{"formula": "MoHCp(CO)3 adsorbed on Mo(110)", "xc": "detailed balance with unit sticking on rev-vdW-DF2", "remark": "this method missed its lab check on binding energies; some starts fell apart, so it may be short-lived", "log10(k_des/s⁻¹) at 200 °C": -38.0, "log10(k_des/s⁻¹) at 300 °C": -27.7, "log10(k_des/s⁻¹) at 400 °C": -20.6}